hydroxylated hexagonal La2O3(0001) (10.0 OH/nm²), reaction HfCl4 → HfCl3* + Cl*, 1.20 nm² periodic slab, gas held at 10 Pa by transition-state theory on r2SCAN+rVV10 (remark: this method missed its lab check on sticking probabilities; other bonds change too; the slab has a lower form; the surface has many forms, and lower ones may exist) -> decadic logarithm of the reverse reaction rate constant, k in s⁻¹, at 250 °C 3.0
reaction of the HF2⁻ anion with SiH(SiH3)2–GeH3 (model compound for SiGe) that cleaves the Si–Ge linkage in water, plus 3 explicit H2O, etchant conc. 1 M, proceeding associatively by ωB97M-V/C-PCM//B3LYP-D4 (remark: this method missed its lab check) -> G(reactant complex) − G(separated reactants) at 25 °C 37.3 kJ mol⁻¹, Gibbs free energy change at 25 °C from the separated reactants to transition state 1 (Si-F bond-forming step) 59.5 kJ mol⁻¹, G_rel of the intermediate (adduct, 25 °C, separated reactants as reference) 55.6 kJ mol⁻¹, Gibbs free energy ΔG at 25 °C of the second transition state, involving cleavage of the Si–Ge bond and 2 hydrogen transfers, referenced to infinitely separated reactants 108.8 kJ mol⁻¹, free energy of the product complex with respect to the isolated reactants at 25 °C -30.6 kJ mol⁻¹
MoOCl* → MoO* + Cl* on Mo(111) by rev-vdW-DF2 (remark: this method missed its lab check) -> intrinsic activation energy of the surface step, from the adsorbed reactant 0.33 eV
the gas-phase reaction CH3CH2CH2CH2CH3 → CH3CH2CH2CH2 + CH3 by a collision-limit estimate on ωB97M(2)//PBE0-D3(BJ) with Lindemann falloff (remark: not checked against measurements) -> log10(k_max / s⁻¹) at 300 °C in 100 Pa N2, with k_max an upper bound on the rate constant -14.9
F-covered NiAl(110) (1.1 F/nm² on the terrace), etch step *AlF2 + *F → AlF3(g) (the Al is an adatom, and takes F from the terrace), A = 0.92 nm² per surface cell by rev-vdW-DF2//r2SCAN+rVV10 (remark: not checked against measurements; another form of the site takes a further ligand with no barrier) -> barrier height 0.02 eV, reverse activation barrier relative to the adsorbed products 0.22 eV, maximum energy climb along the path through desorption, from any state to a later one 1.31 eV
cubic Rh (metallic rhodium) in Fm-3m, Rh-site Os at the energy barrier top for 1/6[11-2] shear on (111) by r2SCAN meta-GGA -> net atomic charge of Os from Bader analysis, site nearest the fault plane 0.18 e, shortest interatomic distance from Os at the site adjacent to the fault plane (closest site) 2.617 Å, net atomic charge of Os from Bader analysis, far from the fault 0.18 e, nearest-neighbor distance of Os far from the fault 2.668 Å, relaxation volume far from the fault 0.2 Å³
electron-impact dissociative attachment of BiCl2 gas forming BiCl and Cl⁻ by PBE0-D3(BJ)//ωB97X-D3(BJ) (remark: not checked against measurements) -> thermodynamic threshold (T = 0 K) -0.74 eV
the gas-phase reaction Al(CH3)Cl2 → AlCl + CH3Cl by ωB97M(2)//PBE0-D3(BJ) (remark: the same calculation in ωB97M-V missed its lab check on main-group barriers; the program warned about an electronic state) -> activation enthalpy ΔH‡ at 298 K, one step 438.9 kJ mol⁻¹
SiClN(CH3)2(a) → N(CH3)2(a) + SiCl(a) at the Si-terminated NbSi2(10-12) surface by harmonic transition-state theory on r2SCAN+rVV10//rev-vdW-DF2 (remark: the same calculation in rev-vdW-DF2 missed its lab check on barriers) -> lg(k_fwd/s⁻¹) at 200 °C 9.3, lg(k_fwd/s⁻¹) at 300 °C 10.1, lg(k_fwd/s⁻¹) at 400 °C 10.6, log₁₀(k_−1/s⁻¹), reverse step, per site with θ = 1 for each reacting adsorbate, T = 300 °C 6.3
amorphous Al2O3 surface bearing 7.2 OH groups per nm², reaction PCl3 → PCl2* + Cl*, 1.11 nm² periodic slab, gas held at 10 Pa by transition-state theory on r2SCAN+rVV10 (remark: this method missed its lab check on sticking probabilities; a lower path may exist; includes a surface proton's move; one patch of a glass that a learned potential made; the slab has a lower form; with estimated vibrations) -> log10 of the first-order pre-exponential factor for reaction of the adsorbed species in s⁻¹ at 250 °C 12.0, log10 of the surface reaction rate constant relative to the adsorbed state, k in s⁻¹, T = 250 °C 1.2
the gas-phase dissociative electron attachment e⁻ + TaO2(OH) → TaO2⁻ + OH by ωB97M-V//ωB97X-D3(BJ) (remark: not checked against measurements) -> thermodynamic threshold (T = 0 K) 2.72 eV
an O vacancy near the interface of amorphous HfO2 on amorphous Al2O3, 4.1 Å into the amorphous HfO2 from interface 2, at a site bonded to 3 Hf by HISS (remark: one site in one model; the glass itself may hold the carrier; the same calculation in HSE06 missed its lab check) -> defect level (+1/0) above E_V of a-HfO2 5.51 eV
reaction AlCpCl* → AlCl* + (Cp)* on Al-terminated γ-TiAl(110) by rev-vdW-DF2 (remark: this method puts whole depositions too far uphill) -> reaction energy at infinite separation of the adsorbed species 0.26 eV
H3PO4-facilitated water attack on cluster-modeled SiCN (Si(OH)3-N(CH3)2) with Si-N bond rupture in an aqueous medium, plus 3 explicit H2O, etchant conc. 1 M, proceeding associatively by ωB97M-V/C-PCM//B3LYP-D4 (remark: this method missed its lab check) -> G(reactant complex) − G(separated reactants) at 25 °C -21.8 kJ mol⁻¹, Gibbs free energy change at 25 °C from the separated reactants to transition state 1 (Si-O bond-forming step) -9.8 kJ mol⁻¹, G_rel of the 1st intermediate (adduct, T = 25 °C, referenced to separated reactants) -5.0 kJ mol⁻¹, second-intermediate free energy referenced to the free reactants (adduct, 25 °C) -12.1 kJ mol⁻¹, ΔG(isolated reactants → TS3) at 25 °C with Si-N bond breaking and H transfer in TS3 -1.5 kJ mol⁻¹, free energy of the product complex with respect to the isolated reactants at 25 °C -99.5 kJ mol⁻¹
gaseous Ta(NEtMe)2, name: bis(ethylmethylamido)tantalum by binary-encounter-Bethe (BEB) theory on Hartree-Fock orbitals with an ωB97M-V threshold (remark: not checked against measurements; Hartree-Fock's electronic state may differ from DFT's) -> total electron-impact ionization cross section at 50 eV 25.2 Å², total electron-impact ionization cross section at 70 eV 26.4 Å², total electron-impact ionization cross section at 100 eV 25.5 Å², total electron-impact ionization cross section at 200 eV 20.1 Å², total electron-impact ionization cross section at 500 eV 11.7 Å², total electron-impact ionization cross section at 1000 eV 7.09 Å²
EtCOOH adsorbed on hydroxylated monoclinic HfO2(-111), with 2.3 terminal OH and 2.3 bridging OH per nm², molecular adsorbate, areal density 0.76 nm⁻² by HSE06-D3//r2SCAN+rVV10 (remark: not checked against measurements; at best metastable, as a reacted form is lower in r2SCAN+rVV10) -> E_ads (negative for stable adsorption) -1.67 eV
amorphous In-Ga-Zn-O (In:Ga:Zn = 1:1:2), O atom (bonded to 2 Ga and 1 Zn; 3.98 Å from the defect) at interstitial H (charge -1; as H on metal; nearest metals Zn at 1.7 Å, Zn at 1.7 Å, Ga at 2.5 Å, Zn at 3.0 Å and Ga at 3.2 Å) by HSE06 on r2SCAN geometries (remark: such values missed their lab check; a learned potential made the glass; usually not the lowest form at this charge) -> C_Q(¹⁷O) 4.26 MHz
MgO in Fm-3m, interstitial Ti by DD-RSH-CAM (remark: a lower state may be missing; less sure for a partly filled d or f shell; the host's gap may be too wide; this method missed its lab check) -> (3+/2+) thermodynamic transition level above the valence band edge 5.70 eV, (3+/2+) thermodynamic transition level below the conduction band edge 2.83 eV, (2+/+) thermodynamic transition level above the valence band edge 6.34 eV, (2+/+) thermodynamic transition level below the conduction band edge 2.19 eV, (+/0) thermodynamic transition level above the valence band edge 7.81 eV, (+/0) thermodynamic transition level below the conduction band edge 0.72 eV
(10-10)-oriented AlN whose outermost Al atoms each carry one NH2 and whose outermost N atoms each carry one H, Al atom (in C4H10Al; bonded to 2 C, and to 2 N of the surface) of the adsorbed product of the step N-H* + AlEt3 → N-AlEt2* + C2H6, areal coverage of 1.08 per square nanometer by PBEsol ΔSCF on r2SCAN+rVV10 geometries (remark: not checked against measurements; the product may have lower forms) -> XPS chemical shift of Al 2p3/2 relative to aluminum bonded to 3 C in gaseous triethylaluminum (TEA) -1.96 eV
an N dangling bond (backed by three Ga) near the interface of Si3N4 on the polar faces of GaN, 1.0 Å into the GaN from interface 2, the N face, (000-1), of GaN against Si3N4, total charge +1, reaction: N-H + H on an anion → bare N + H2 by r2SCAN meta-GGA (remark: one path at one site in one model; the bonds that change differ from those named; the end was held apart, and is no minimum; a doubtful saddle; no saddle lies above both ends; more than one step, with one saddle converged; a lower spin state wasn't relaxed; not checked against measurements) -> energy of the transition state relative to the final state 0.00 eV
Al2O3 film on the Ge(001) substrate, Ge atom (bonded to 1 O at 1.75 Å and 3 Ge at 2.44 to 2.48 Å; 0.7 Å into the Ge from the interface) in a stack by HSE06 hybrid DFT (remark: one small model of the interface) -> q_Ge (IAO, ground state) 0.53 e
decomposition SiH3N(CH3)2* → SiH2N(CH3)2* + H* over Si-terminated IrSi(011), indexed with b < a < c by rev-vdW-DF2 (remark: it probably has a faster way to split; the saddle is mainly another motion than the bond's breaking) -> breaking Si-H bond distance at the TS 1.53 Å, ν_imag of the transition state (magnitude, slab frozen) 38 cm^-1, total net Bader charge of the adsorbed species in the TS geometry -0.05 e, zero-point energy correction to the forward activation energy -0.02 eV
gaseous Ru(CO)4, name: tetracarbonylruthenium by ωB97X-D3(BJ) -> Hirshfeld charge on Ru 0.16 e, least positive net Hirshfeld charge on one coordinated CO -0.08 e, maximum Hirshfeld partial charge among the CO ligands 0.00 e
amorphous In-Ga-Zn oxide (In:Ga:Zn = 5:1:6), O atom (bonded to 2 In and 1 Zn; 2.80 Å from the defect) at an O vacancy holding one H (charge +1; as H on metal; the missing O was bonded to 1 In, 1 Ga and 1 Zn; nearest metals Ga at 1.8 Å, In at 2.0 Å, Zn at 2.8 Å, In at 3.4 Å and Zn at 3.7 Å) by HSE06 on r2SCAN geometries (remark: such values missed their lab check; a learned potential made the glass) -> C_Q(¹⁷O) 4.61 MHz